Li3Tl5Sb (P63/mcm, no. 193) / r2SCAN, for the best-conducting or the mean polarisation / ħω_p of the lowest plasmon (most conductive polarisation or polarisation average): 10.78 eV
Mg2RhPdSb2 (P-4m2, no. 115) / r2SCAN, for the best-conducting or the mean polarisation / ħω_p of the lowest plasmon (most conductive polarisation or polarisation average): 2.40 eV
ThTe2Se (Cmcm, no. 63) / r2SCAN+rVV10, for the best-conducting or the mean polarisation (remark: above a zero of ε1 at 2.68 eV that is too damped to count) / ħω_p of the lowest plasmon (most conductive polarisation or polarisation average): 17.06 eV
Na2Hg3PbBi4 (P4/mmm, no. 123), wavelength: 633, thickness: 10 / PBEsol, for the best-conducting or the mean polarisation / ħω_p of the lowest plasmon (most conductive polarisation or polarisation average): 10.91 eV
Tl2HgGaTe5 (Imm2, no. 44) / r2SCAN+rVV10, for the best-conducting or the mean polarisation / ħω_p of the lowest plasmon (most conductive polarisation or polarisation average): 1.65 eV
MgZnGa (P63mc, no. 186) / r2SCAN, for the best-conducting or the mean polarisation (remark: above a zero of ε1 at 3.03 eV that is too damped to count) / ħω_p of the lowest plasmon (most conductive polarisation or polarisation average): 13.06 eV
LiRuO2 (Pnnm) / r2SCAN, for the best-conducting or the mean polarisation / ħω_p of the lowest plasmon (most conductive polarisation or polarisation average): 9.92 eV
NaCa3Cu2O6 (Cm) / r2SCAN+rVV10, for the best-conducting or the mean polarisation / ħω_p of the lowest plasmon (most conductive polarisation or polarisation average): 2.57 eV
Zn2F5 (Cmmm, no. 65) / r2SCAN+rVV10, for the best-conducting or the mean polarisation / ħω_p of the lowest plasmon (most conductive polarisation or polarisation average): 3.08 eV
CaSc2GaC (P4/mmm) / r2SCAN, for the best-conducting or the mean polarisation / ħω_p of the lowest plasmon (most conductive polarisation or polarisation average): 13.42 eV
BaMg3In (I4mm, no. 107) / r2SCAN, for the best-conducting or the mean polarisation / ħω_p of the lowest plasmon (most conductive polarisation or polarisation average): 9.65 eV
KTiNi5Te2 (P4/mmm, no. 123) / r2SCAN+rVV10, for the best-conducting or the mean polarisation / ħω_p of the lowest plasmon (most conductive polarisation or polarisation average): 13.72 eV